{"formula": "In2GaAs2P", "sg": "No. 8", "xc": "GGA-PBEsol", "E_form [eV atom⁻¹]": -0.24}
{"formula": "TaNbAg3", "sg": "No. 63", "xc": "r²SCAN", "E_form [eV atom⁻¹]": 0.30}
{"formula": "ScGaN2", "sg": "R-3m", "case": "at 5 GPa", "xc": "r²SCAN", "volume per atom [Å3/atom]": 10.2}
{"formula": "InAl2NAs2", "sg": "No. 8", "case": "with the lattice vectors of InAl2NSb2", "xc": "r²SCAN", "⟨dNN⟩ [angstrom]": 2.242, "average first-shell bond length around the As site [angstrom]": 2.815}